compound, space group, system, functional, remark, result
AgZnGa, I4mm, "Al substituting for Zn, 1 in 9", HISS, -, "near-Fermi-level density of states (DOS, window half-width ≈ 0.4 eV) 0.202 states/eV per atom"
In6P4SbAs, Pm, -, HSE06, -, calculated bandgap 0.6 eV
SnGeSSe3, P21/m, "two-dimensional crystal, 1-layer slab", r²SCAN+D3(BJ)-ATM, -, E_vac − E_VBM 6.2 eV
CuMnRhSe4, Imma, "Sb_Se (next to 1 Cu, 2 Mn and 1 Rh), 1-in-16 replacement", r²SCAN, not the ground state, ΔE_sub 1.1 eV
Mg3CdSe4, P-43m, -, PBEsol, -, harmonic average of the effective mass of holes over crystal directions 0.415 mₑ; ΔE_mix vs. F-43m CdSe and F-43m MgSe 1.108 meV atom⁻¹
Ta5TiWCo5, Cm, -, MACE-MPA-0 (machine-learned potential), not the ground state; doubtful: it relaxed to a cell whose proportions differ from the given one's by over 8%, average volume per atom 15 Å3/atom
Pd7Cu, Fm-3m, "Co substituting for Cu, 1 in 4", HSE03, doubtful, "near-Fermi-level density of states (DOS, window half-width ≈ 0.4 eV) 0.602 states/eV per atom; total magnetic moment per cell 14.29 μB"
Ga6AlN3P4, R3m, -, HSE06, -, calculated ε(lowest unoccupied) − ε(highest occupied) 0.000 eV
Ni3Al, Pmmn, "(100) surface, 4.0 Å film", EAM (force field), -, surface energy σ 1.5 J/m2
Sr2Rh4BiSb3, C222, "Sn_Sb (5-fold site), 1-in-9 replacement", SG4, doubtful: it includes the strain energy of another functional's geometry, ΔE_sub 0.3 eV
HfCu8In3, P3m1, -, r²SCAN, -, "near-Fermi-level density of states (DOS, window half-width ≈ 0.4 eV) 0.312 states/eV per atom"
(100)-oriented Fe5Sn surface, C2/m, d_slab = 14.3 Å, HSE12s, -, magnetic moment 2.5 μB/atom
Sc7Ga3N2, Cmmm, "neutral V_Ga (next to 2 Ga and 10 Sc), 24-atom simulation cell, with respect to the elemental phases", r²SCAN, -, E_form 3.0 eV
BaTa2O6, C2/m, "(110) surface, 14.3 Å film", SG4, -, conduction band minimum below the vacuum level 2.2 eV
Ni3CuAl4, Im-3m, -, optPBE-vdW, -, "near-Fermi-level density of states (DOS, window half-width ≈ 0.4 eV) 0.355 states/eV per atom"
SnGe4C, I-4m2, -, PET-OMAD-S (machine-learned potential), -, formation energy per atom 0.5 eV atom⁻¹
Bi2S2Se, -, "neutral V_Bi in a sheet, 35-atom simulation cell, with respect to the elemental phases", MACE-MPA-0 (machine-learned potential), -, E_form 2.7 eV
Ba3MoWO9, R3c, -, r²SCAN, -, formation energy per atom -2.9 eV atom⁻¹
(100)-oriented CoPt3Ni2 surface, C2/m, d_slab = 6.5 Å, HSE06, doubtful: it includes the strain energy of another functional's geometry, surface energy σ 1.3 J/m2
(010)-oriented Pt2GeBi surface, Pbcm, d_slab = 10.9 Å, rev-vdW-DF2, -, "near-Fermi-level density of states (DOS, window half-width ≈ 0.2 eV) 0.494 states/eV per atom"
Nb6NiCu, I4/mmm, "neutral V_Cu, 32-atom simulation cell, with respect to the elemental phases", r²SCAN, -, E_form 1.6 eV
Mg2CdZnO4, I-42m, -, r²SCAN, -, average volume per atom 13 Å3/atom
(010)-oriented LaNi2Al5 surface, Immm, d_slab = 17.5 Å, HSE06, -, "near-Fermi-level density of states (DOS, window half-width ≈ 0.2 eV) 0.323 states/eV per atom"
(100)-oriented W4Mo surface, I4/m, d_slab = 10.6 Å, HSE06, -, calculated bandgap 0.0 eV